Calculations on a Si dangling bond back-bonded to three O atoms near the Si(001)/SiO2 interface, model 3 (3.6 Å into the amorphous SiO2 from interface 2, total charge 0, reaction: Si-H + NH3 → Si-NH2 + H2) with HISS (remark: one path at one site in one model; an end point may not be fully relaxed; the reactants have a lower arrangement; the products have a lower arrangement; not checked against measurements) yield an EFS − EIS of -0.25 eV.
Calculations on Ti_Zr in TiN(111)/o-Hf0.5Zr0.5O2/TiN(111) (O excess of 5.6 nm⁻²) (3.0 Å from the electrode's outer plane at interface 2, at a site bonded to 6 O, 6.3×10¹³ per cm²) with DFT (PBEsol) (remark: one site in one model; the oxide holds a little charge at the Fermi level; only its sign was checked against measurements) yield a ΔΦe, positive for increasing effective work function of 0.04 eV.
Calculations on an ordered monolayer of the carboxylic acid C8H8O2 (R-COOH → RCOO* + ½ H2, R = benzyl) on pristine W(110) (molecular coverage 4.04 nm⁻², 2 per periodic cell) with rev-vdW-DF2 yield a mean number of surface anchoring bonds of 2 per molecule and a bond length ⟨r(O_mol–W_surf)⟩ of 2.10 angstrom.
Calculations on an O atom (bonded to 2 Hf at 2.10 to 2.25 Å and 2 W at 2.14 to 2.28 Å; 2.9 Å from the defect's centre; 1.7 Å into the amorphous HfO2 from the electrode's outer plane) at interstitial H (1.2 Å outside the electrode's outer plane) in a stack of metal-insulator-metal stack (amorphous HfO2, W(110) electrodes, O excess of 6.2 atoms/nm²) with r²SCAN ΔSCF (remark: atoms' shifts narrowly missed their lab check; one small model of the interface; the stack has a lower, rebuilt form; the shift's zero is unsure by a few tenths of an eV) yield a shift in the oxygen 1s core-electron binding energy from its mean between 3 and 5.5 Å from the metal in defect-free amorphous HfO2 of -0.22 eV.
Calculations on Pd_C in tetragonal Ti2CN in I41/amd (alloy with an ordered atomic arrangement) with r2SCAN meta-GGA (remark: not checked against measurements) yield a dissolution energy of Pd with bulk Pd and diamond as reference states of 4.93 eV.
Calculations on gaseous MoFCl4 (name: tetrachlorofluoromolybdenum) with binary-encounter-Bethe (BEB) theory on G0W0 levels//ωB97X-D3(BJ) (remark: not checked against measurements) yield a maximum total electron-impact ionization cross section of 19.0 Å² and an incident electron energy at maximum ionization cross section of 74 eV.
With r2SCAN meta-GGA, we obtain for PtCoO2 in R-3m (delafossite structure, in tension along [10-10], other stresses relaxed) an interatomic distance of the most elongated Co-O neighbor pair at 0% strain in tension of 1.896 angstrom, an interatomic distance of the most elongated Co-O neighbor pair at 1% strain in tension of 1.903 angstrom, an interatomic distance of the most elongated Co-O neighbor pair at 2.5% strain in tension of 1.914 angstrom, an interatomic distance of the most elongated Co-O neighbor pair at 5% strain in tension of 1.935 angstrom, an interatomic distance of the most elongated Co-O neighbor pair at 7.5% strain in tension of 1.960 angstrom and an interatomic distance of the most elongated Co-O neighbor pair at 10% strain in tension of 1.988 angstrom.
Calculations on an O atom (bonded to 1 In and 3 Zn; 3.54 Å from the defect) at interstitial H (charge +1; as a hydroxyl; nearest metals Ga at 2.3 Å, Zn at 2.3 Å, Zn at 2.7 Å, Ga at 2.8 Å and In at 3.0 Å) in amorphous InGaZnO4 of low density (5.53 g/cm³) with LAK on r²SCAN geometries (remark: such values missed their lab check; a learned potential made the glass) yield a ¹⁷O quadrupole coupling constant (C_Q) of -1.45 MHz.